{"formula": "hexagonal V2ZnC", "sg": "P6_3/mmc, #194", "xc": "DFT-r2SCAN", "300 K resistivity of 8-nm-wide square nanowires from r2SCAN, corrected for spin-orbit interaction where applicable [uOhm cm]": 84.6, "electron transport relaxation time τtr at 300 K (Drude model, r2SCAN, incl. any SOC correction) [fs]": 17.3, "phonon-limited resistivity at 77 K from the Ziman formula (r2SCAN, including any spin-orbit correction) [uOhm cm]": 6.60, "ħω_p (r2SCAN, incl. any SOC correction) [eV]": 2.23, "phonon-limited (1/ρ)(dρ/dT) at T = 300 K [% per K]": 0.405, "resistivity anisotropy ρ_max/ρ_min (r2SCAN, with any spin-orbit correction)": 1.05}